Calculated properties

formula & case & theory & remark & result \\
\hline
the reaction Rh(CH2CHCH2)3* → Rh(CH2CHCH2)2(CH2CHCH)* + H* on Rh(111) & - & r2SCAN+rVV10//rev-vdW-DF2 & the same calculation in rev-vdW-DF2 missed its lab check; the barrier may be far too high, as the path may not begin at the reactant's lowest pose; it probably has a faster way to split; the slab's lower magnetic state isn't used & activation barrier from the adsorbed reactant 1.22 eV \\
reaction Ir(MeCp)(cod)* → Ir(cod)* + (MeCp)* on Ir(211) precovered with 5.5 H per nm² & 1.82 nm² cell, cod: 1,5-cyclooctadiene & r2SCAN+rVV10//rev-vdW-DF2 & the same calculation in rev-vdW-DF2 missed its lab check on clean surfaces' barriers; an adsorbate's ring lies on the surface, and has nearly left its metal; the top lies below the separated reactants or products & activation barrier from the adsorbed reactant -0.01 eV \\
MoF$_6$(ads) → MoF$_5$(ads) + F(ads) on Mo(321) at an O precoverage of 10.8 nm⁻² & 1.11 nm² cell & r2SCAN+rVV10//rev-vdW-DF2 & the same calculation in rev-vdW-DF2 missed its lab check on clean surfaces' barriers; the layer rearranges into a higher form than its reference, and a lower one may exist; it may split as it lands; further bonds break past the saddle & activation barrier from the adsorbed reactant 0.28 eV \\
the reaction Ru(Me-amd)2(CO)2* → Ru(CH3NC(CH3)NCH2)(Me-amd)(CO)2* + H* on Ru(0001) precovered with 5.7 CO per nm² & 1.59 nm² cell, Me-amd: N,N'-dimethylacetamidinate & r2SCAN+rVV10//rev-vdW-DF2 & the same calculation in rev-vdW-DF2 missed its lab check on clean surfaces' barriers & activation barrier from the adsorbed reactant 0.64 eV; energy of the transition state relative to the gas-phase reactant -4.62 eV \\